r²SCAN+rVV10 shifted to the HSE06 gap predicts that the potassium thallium lead bromide KTlPb₂Br₆ (space group #146) has an E_onset (direct absorption, α = 1/μm) of 3.28 eV, a theoretical offset of the absorption onset above the band gap of 0.02 eV, an E_onset (direct absorption, α = 10/μm) of 3.71 eV, an absorption coefficient at 589 nm from direct transitions of 0.00 per μm and an ideal solar cell efficiency for a 0.5 μm thick absorber with direct absorption only of 2.3 %.
r²SCAN shifted to the HSE06 gap gives the sodium copper fluoride Na₂CuF₄ (space group #14) an E_onset (direct absorption, α = 1/μm) of 5.03 eV, a theoretical offset of the absorption onset above the band gap of 0.07 eV, an E_onset (direct absorption, α = 10/μm) of 7.80 eV, an absorption coefficient at 589 nm from direct transitions of 0.00 per μm and an ideal solar cell efficiency for a 0.5 μm thick absorber with direct absorption only of 0.0 %.
r²SCAN+U+rVV10 shifted to the HSE06 gap gives the rubidium thallium manganese chloride Rb₃Tl₃MnCl₈ (space group #166) an E_onset (direct absorption, α = 1/μm) of 4.81 eV, a theoretical offset of the absorption onset above the band gap of 0.01 eV, an E_onset (direct absorption, α = 10/μm) of 5.17 eV, an absorption coefficient at 589 nm from direct transitions of 0.00 per μm and an ideal solar cell efficiency for a 0.5 μm thick absorber with direct absorption only of 0.0 %.
r²SCAN+rVV10 shifted to the HSE06 gap predicts that potassium dichloroargentate (space group #63) has an E_onset (direct absorption, α = 1/μm) of 3.82 eV, a theoretical offset of the absorption onset above the band gap of 0.21 eV, an E_onset (direct absorption, α = 10/μm) of 5.30 eV, an absorption coefficient at 589 nm from direct transitions of 0.00 per μm and an ideal solar cell efficiency for a 0.5 μm thick absorber with direct absorption only of 0.2 %.
r²SCAN+U shifted to the HSE06 gap predicts that Fe₂Ba₃Ge₄O₁₄ (space group #5) has an E_onset (direct absorption, α = 1/μm) of 3.96 eV, a theoretical offset of the absorption onset above the band gap of 0.25 eV, an E_onset (direct absorption, α = 10/μm) of 4.75 eV, an absorption coefficient at 589 nm from direct transitions of 0.00 per μm and an ideal solar cell efficiency for a 0.5 μm thick absorber with direct absorption only of 0.1 %.
r²SCAN+rVV10 shifted to the HSE06 gap gives lead bromochloride (space group #62) an E_onset (direct absorption, α = 1/μm) of 4.55 eV, a theoretical offset of the absorption onset above the band gap of 0.20 eV, an E_onset (direct absorption, α = 10/μm) of 4.62 eV, an absorption coefficient at 589 nm from direct transitions of 0.00 per μm and an ideal solar cell efficiency for a 0.5 μm thick absorber with direct absorption only of 0.0 %.
r²SCAN+rVV10 shifted to the HSE06 gap predicts that C15H13BrO4 (space group P-1) has an E_onset (direct absorption, α = 1/μm) of 4.95 eV, a theoretical offset of the absorption onset above the band gap of 0.06 eV, an E_onset (direct absorption, α = 10/μm) of 5.09 eV, an absorption coefficient at 589 nm from direct transitions of 0.00 per μm and an ideal solar cell efficiency for a 0.5 μm thick absorber with direct absorption only of 0.0 %.
r²SCAN shifted to the HSE06 gap predicts that copper(II) fluoride (space group #65) has an E_onset (direct absorption, α = 1/μm) of 4.74 eV, a theoretical offset of the absorption onset above the band gap of 0.20 eV, an E_onset (direct absorption, α = 10/μm) of 4.86 eV, an absorption coefficient at 589 nm from direct transitions of 0.00 per μm and an ideal solar cell efficiency for a 0.5 μm thick absorber with direct absorption only of 0.0 %.
r²SCAN+rVV10 shifted to the HSE06 gap predicts that BaGeS₃ (space group #12) has an E_onset (direct absorption, α = 1/μm) of 3.51 eV, a theoretical offset of the absorption onset above the band gap of 0.31 eV, an E_onset (direct absorption, α = 10/μm) of 4.02 eV, an absorption coefficient at 589 nm from direct transitions of 0.00 per μm and an ideal solar cell efficiency for a 0.5 μm thick absorber with direct absorption only of 1.3 %.
r²SCAN+rVV10 shifted to the HSE06 gap predicts that the cesium barium copper bromide CsBaCuBr₄ (space group #11) has an E_onset (direct absorption, α = 1/μm) of 4.42 eV, a theoretical offset of the absorption onset above the band gap of 0.32 eV, an E_onset (direct absorption, α = 10/μm) of 5.12 eV, an absorption coefficient at 589 nm from direct transitions of 0.00 per μm and an ideal solar cell efficiency for a 0.5 μm thick absorber with direct absorption only of 0.0 %.
r²SCAN+rVV10 shifted to the HSE06 gap gives RbSrZnCl5 (space group C2/c) an E_onset (direct absorption, α = 1/μm) of 6.22 eV, a theoretical offset of the absorption onset above the band gap of 0.06 eV, an E_onset (direct absorption, α = 10/μm) of 6.87 eV, an absorption coefficient at 589 nm from direct transitions of 0.00 per μm and an ideal solar cell efficiency for a 0.5 μm thick absorber with direct absorption only of 0.0 %.
r²SCAN shifted to the HSE06 gap predicts that the potassium silver gallium fluoride KAgGaF₆ (space group #5) has an E_onset (direct absorption, α = 1/μm) of 2.78 eV, a theoretical offset of the absorption onset above the band gap of 0.08 eV, an E_onset (direct absorption, α = 10/μm) of 4.57 eV, an absorption coefficient at 589 nm from direct transitions of 0.00 per μm and an ideal solar cell efficiency for a 0.5 μm thick absorber with direct absorption only of 3.1 %.
r²SCAN+U+rVV10 shifted to the HSE06 gap gives Cr3Cl5F (space group Cmmm) an E_onset (direct absorption, α = 1/μm) of 3.36 eV, a theoretical offset of the absorption onset above the band gap of 0.01 eV, an E_onset (direct absorption, α = 10/μm) of 3.41 eV, an absorption coefficient at 589 nm from direct transitions of 0.00 per μm and an ideal solar cell efficiency for a 0.5 μm thick absorber with direct absorption only of 1.9 %.
r²SCAN+rVV10 shifted to the HSE06 gap gives C6H10Br2HgN2S4 (space group P-1) an E_onset (direct absorption, α = 1/μm) of 3.99 eV, a theoretical offset of the absorption onset above the band gap of 0.02 eV, an E_onset (direct absorption, α = 10/μm) of 4.10 eV, an absorption coefficient at 589 nm from direct transitions of 0.00 per μm and an ideal solar cell efficiency for a 0.5 μm thick absorber with direct absorption only of 0.0 %.
r²SCAN+rVV10 shifted to the HSE06 gap predicts that the lithium yttrium iodide LiYI₄ (space group #12) has an E_onset (direct absorption, α = 1/μm) of 3.93 eV, a theoretical offset of the absorption onset above the band gap of 0.89 eV, an E_onset (direct absorption, α = 10/μm) of 4.18 eV, an absorption coefficient at 589 nm from direct transitions of 0.00 per μm and an ideal solar cell efficiency for a 0.5 μm thick absorber with direct absorption only of 1.4 %.
r²SCAN shifted to the HSE06 gap gives ZrSbP₃O₁₂ (space group #161) an E_onset (direct absorption, α = 1/μm) of 5.09 eV, a theoretical offset of the absorption onset above the band gap of 0.69 eV, an E_onset (direct absorption, α = 10/μm) of 6.76 eV, an absorption coefficient at 589 nm from direct transitions of 0.00 per μm and an ideal solar cell efficiency for a 0.5 μm thick absorber with direct absorption only of 0.0 %.